{"compound": "hexagonal ordered Ni₂Si₀.₂₅Ge₀.₇₅", "space_group": "P6̄m2", "system": "at p = 8 GPa", "method": "LDA", "density of states within about 0.4 eV of the Fermi level [states/eV per atom]": 0.533}
{"compound": "rhombohedral C₇GeSi₆", "space_group": "R3m", "system": "at p = 4.5 GPa", "method": "rev-vdW-DF2", "density of states within about 0.4 eV of the Fermi level [states/eV per atom]": 0.208}
{"compound": "rhombohedral intermetallic NbMoAl₁₀", "space_group": "R3̄", "method": "PW91", "density of states within about 0.4 eV of the Fermi level [states/eV per atom]": 0.223}
{"compound": "orthorhombic tantalum tungsten silicide (TaW₃Si₈)", "space_group": "Pmmm", "system": "biaxial ε∥ = +1%, (001) plane", "method": "PBEsol", "density of states within about 0.4 eV of the Fermi level [states/eV per atom]": 0.211, "energy relative to the unstrained cell [meV/atom]": 3.978, "mean in-plane stress, positive in tension [GPa]": 4.576}
{"compound": "monoclinic intermetallic Au₅Cu₃Sn₈", "space_group": "P2/m", "system": "uniaxial [001] strain of -1%", "method": "vdW-DF2", "density of states within about 0.4 eV of the Fermi level [states/eV per atom]": 0.452}
{"compound": "monoclinic CSi₇", "space_group": "C2/m", "system": "biaxial ε∥ = +0.75%, (001) plane", "method": "WC", "density of states within about 0.4 eV of the Fermi level [states/eV per atom]": 0.087}
{"compound": "Mn3IrN", "space_group": "P-4m2", "system": "-1.6% uniaxial strain along [100]", "method": "PBE", "density of states within about 0.4 eV of the Fermi level [states/eV per atom]": 0.647, "largest spin moment on one atom [μB]": 2.710, "energy relative to the unstrained cell [meV/atom]": 3.082, "uniaxial stress, positive in tension [GPa]": -5.210}
{"compound": "orthorhombic tantalum niobium phosphide (TaNb₅P₆)", "space_group": "Imm2", "system": "biaxial ε∥ = -1.2%, (010) plane", "method": "r2SCAN", "density of states within about 0.4 eV of the Fermi level [states/eV per atom]": 0.208}